Calculated properties

| compound | symmetry | method | result |
|---|---|---|---|
| TmMn₄Al₈ | I4/mmm | r2SCAN meta-GGA | plasma frequency 2.61 eV; rms Fermi velocity 3.73 ×10⁵ m/s; resistivity times mean free path 28.3 ×10⁻¹⁶ Ω m²; lowest plasma frequency 2.31 eV; highest plasma frequency 3.14 eV; resistivity times mean free path along best axis 19.3 ×10⁻¹⁶ Ω m² |
| Zr₅TaSi₄ | P4/m | r2SCAN meta-GGA | reflectance (450 nm) 45 %; reflectance (550 nm) 48 %; reflectance (633 nm) 51 %; reflectance (650 nm) 51 % |
| CsPb2PdBr8 | P-1 | r2SCAN+rVV10 | net magnetic moment 0.00 μB per atom |
| Sc(NH₃)(NH₂)F₂ | P2₁/c | r2SCAN+rVV10 | electron mass within layers 8.7 m_e; electron density of states mass 8.5 m_e; effective density of conduction states at 300 K 6.2e+20 per cm³; distance to the next conduction band 0.00 eV; hole mass 7.9 m_e; hole mass within layers 5.6 m_e |